{"compound": "a single Ir adatom on bare MgO(100)", "method": "HSE06//r2SCAN+rVV10", "remark": "the same calculation in r2SCAN+rVV10 missed its lab check on barriers; assumes that the spin changes freely along the path", "hopping barrier along the easiest diffusion direction [eV]": 0.649}
{"compound": "single adatom of Cu on the Ru(0001) substrate capped with one pseudomorphic Pd layer", "method": "RPBE", "remark": "not checked against measurements; the added element's arrangement is assumed", "hopping barrier along the easiest diffusion direction [eV]": 0.080}